Computed values

* anatase TiO2 (space group I41/amd), Mg on Ti's site next to interstitial H: HSE06 (remark: the host may rearrange around Mg_Ti–H_i(+1)) E_b ((Mg_Ti–H_i)[+] from Mg_Ti[0] + H_i[+], positive means attraction) 0.21 eV
* Bi14Mo5O36 (space group C2), substitutional Pb on the Bi site, Wyckoff position 4c at (0.24, 0.0, 0.81), growth conditions giving the defect its lowest formation energy: r2SCAN with HSE06 band edges defect formation energy at the valence band maximum (q = -1) 2.17 eV
* 2H-copper indium oxide (space group P63/mmc), In vacancy, under the most favorable growth conditions for the defect: r2SCAN with HSE06 band edges (remark: further charges may be stable) formation energy (E_F = E_g/2) 4.46 eV
* Ca2(Se2O5)(SeO3) (space group P-1), O vacancy, Wyckoff 2i, x = 0.25, y = 0.07, z = 0.96, growth conditions giving the defect its lowest formation energy: r2SCAN with HSE06 band edges (remark: further charges may be stable) defect formation energy at the valence band maximum (q = +2) -2.12 eV, defect formation energy at the valence band maximum (q = +1) -0.80 eV, defect formation energy at the valence band maximum (q = 0) 1.27 eV